Calculated properties

In experiments on HfO2 (monoclinic, P21/c), the band gap is 5.8 eV. We ran MS2 on rutile HfO2 (P42/mnm) and found that its computed largest energy gap near the Fermi level is 4.223 eV and its computed highest occupied to lowest unoccupied eigenvalue gap is 4.223 eV.
We ran PBE+D4 on the (11-20) surface of GaAlAsBi (R3m) (10.5 Å film) and found that its VBM depth below vacuum is 4.4 eV.
When ordered Sn0.5Ge0.5 (R-3m, rhombohedral) is calculated with DFT-PBEsol (remark: doubtful), the mean density of states in a window of roughly ±0.4 eV centred on EF is 0.068 states/eV per atom.
We ran DFT-PBE on the (0001) surface of LiAg3 (P63/mmc) (11.7 Å film) (remark: doubtful: it includes the strain energy of another functional's geometry) and found that its surface energy σ is 0.7 J m-2.
When Hf2CN (Pmmn, orthorhombic) is calculated with DFT-r2SCAN, the mean density of states in a window of roughly ±0.2 eV centred on EF is 0.171 states/eV per atom.
When ordered Zr0.5Hf0.5Se2 (I-4m2, tetragonal) is calculated with DFT-PBE, the computed band gap is 0.0 eV.
When the (10-10) surface of Cd2MgSe3 (P63mc, hexagonal) (7.5 Å thick) is calculated with DFT-PBE, the VBM depth below vacuum is 5.8 eV.
Experiment gives the (110) surface of LaB6 (Pm-3m) a work function of 2.5 eV (single crystal, (110) face, 298 K, clean, photoelectron spectroscopy). When the (1 1 0) surface of lanthanum hexaboride (LaB6) (Pm-3m, cubic) (11.7 Å thick) is calculated with DFT-PBE, the workfunction is 5.0 eV.
When AlCuSSe (Cc, monoclinic) is calculated with PW91 (remark: doubtful: it includes the strain energy of another functional's geometry), the formation energy per atom is -0.7 eV per atom.
We ran DFT-PBEsol on the (1 0 0) surface of MoW2Si6 (C2/m, monoclinic) (7.8 Å thick) and found that its surface energy σ is 2.7 J m-2.
When the (11-20) surface of ordered Ga0.5Al0.5N (P3m1, trigonal) (6.3 Å thick) is calculated with DFT (LDA), the computed minimum direct band gap is 2.227 eV.
When ordered Sn0.5Si0.5C (R3m, rhombohedral) is calculated with GW (G0W0 from PBE), the computed band gap is 1.5 eV.
In experiments on bulk GaAs (cubic, F-43m), the band gap is 1.42 eV (direct). We ran GLLB-SC on the (10-10) surface of WZ gallium(III) arsenide (10.6 Å thick) and found that its computed minimum direct band gap is 1.530 eV.
When the point defect Cl_Se in a sheet of TiSSe (1-in-12 replacement) is calculated with DFT-PBE, the lattice parameter a is 3.477 angstrom, the geometric thickness (center to center of the outermost atoms) is 3.010 angstrom, the average nearest-neighbor distance at the 3-coordinate dopant site is 2.590 angstrom and the relative change in area per atom is 0.113 %.
When the (11-20) surface of Ga2NAs (P3m1, trigonal) (5.4 Å thick) is calculated with DFT-r2SCAN, the E_vac − E_CBM is 4.5 eV.
When NbTaSe5 (P2/m, monoclinic) is calculated with DFT-PBEsol, the formation energy per atom is -0.4 eV per atom.